DFT results

r²SCAN run on NbCrB4 (P6/mmm) finished: unsigned quadrupole coupling constant (QCC) of Cr = 11.1 MHz, max. NQR freq. (Cr) = 5.57 MHz, B-site Vzz = 0.36 ×10²¹ V/m², EFG asymmetry (B) = 0.00, unsigned quadrupole coupling constant (QCC) of B = 0.357 MHz, max. NQR freq. (B) = 0.179 MHz
r²SCAN run on monoclinic Nb2NiGe (P2_1/m) finished: unsigned quadrupole coupling constant (QCC) of Ge = 7.42 MHz, max. NQR freq. (Ge) = 1.18 MHz
r²SCAN run on orthorhombic Ca2ZnZrS5 (Cmc2_1) finished: unsigned quadrupole coupling constant (QCC) of Zr = 15.2 MHz, max. NQR freq. (Zr) = 4.40 MHz
r²SCAN+rVV10 run on orthorhombic CsLaMgSe3 (Cmcm) finished: unsigned quadrupole coupling constant (QCC) of La = 37.4 MHz, max. NQR freq. (La) = 7.87 MHz, Mg-site Vzz = -1.41 ×10²¹ V/m², EFG asymmetry (Mg) = 0.24, unsigned quadrupole coupling constant (QCC) of Mg = 6.79 MHz, max. NQR freq. (Mg) = 2.01 MHz
r²SCAN run on orthorhombic Cr2CoRh (Pmmm) finished: unsigned quadrupole coupling constant (QCC) of Co = 42.5 MHz, max. NQR freq. (Co) = 8.82 MHz, Rh-site Vzz = 3.00 ×10²¹ V/m², EFG asymmetry (Rh) = 0.47
r²SCAN+rVV10 run on trigonal Cs2LiRhBr6 (P-3m1) finished: unsigned quadrupole coupling constant (QCC) of Br = 288 MHz, max. NQR freq. (Br) = 144 MHz
r²SCAN run on Sr2NiZn4Ga3 (P-4m2) finished: unsigned quadrupole coupling constant (QCC) of Ni = 5.74 MHz, max. NQR freq. (Ni) = 2.87 MHz
r²SCAN run on CaIn2Ge2 (P-3m1) finished: unsigned quadrupole coupling constant (QCC) of In = 88.5 MHz, max. NQR freq. (In) = 14.8 MHz, Ge-site Vzz = 0.57 ×10²¹ V/m², EFG asymmetry (Ge) = 0.00, unsigned quadrupole coupling constant (QCC) of Ge = 2.72 MHz, max. NQR freq. (Ge) = 0.454 MHz
r²SCAN run on hexagonal SmPdSb (P6_3/mmc) finished: unsigned quadrupole coupling constant (QCC) of Sb = 97.5 MHz, max. NQR freq. (Sb) = 29.3 MHz
r²SCAN run on hexagonal La3NiIn5 (P-62m) finished: unsigned quadrupole coupling constant (QCC) of Ni = 11.6 MHz, max. NQR freq. (Ni) = 5.80 MHz
r²SCAN+rVV10 run on monoclinic C12H20Cl2PtS2 (P2_1/c) finished: unsigned quadrupole coupling constant (QCC) of Cl = 44.4 MHz, max. NQR freq. (Cl) = 22.3 MHz
r²SCAN+rVV10 run on Cs2CdGeS4 (Fddd) finished: unsigned quadrupole coupling constant (QCC) of S = 21.2 MHz, max. NQR freq. (S) = 11.5 MHz
r²SCAN run on orthorhombic Ga2GeO4 (Ama2) finished: unsigned quadrupole coupling constant (QCC) of Ge = 86.3 MHz, max. NQR freq. (Ge) = 14.3 MHz
r²SCAN run on Sc8Ni2In (C2/m) finished: unsigned quadrupole coupling constant (QCC) of In = 38.9 MHz, max. NQR freq. (In) = 6.05 MHz
r²SCAN run on MnRh4Ge2 (R-3m) finished: unsigned quadrupole coupling constant (QCC) of Ge = 4.58 MHz, max. NQR freq. (Ge) = 0.764 MHz
r²SCAN+rVV10 run on monoclinic C14H9BrOS (P2_1) finished: unsigned quadrupole coupling constant (QCC) of S = 38.9 MHz, max. NQR freq. (S) = 21.3 MHz, Br-site Vzz = 73.2 ×10²¹ V/m², EFG asymmetry (Br) = 0.08, unsigned quadrupole coupling constant (QCC) of Br = 547 MHz, max. NQR freq. (Br) = 274 MHz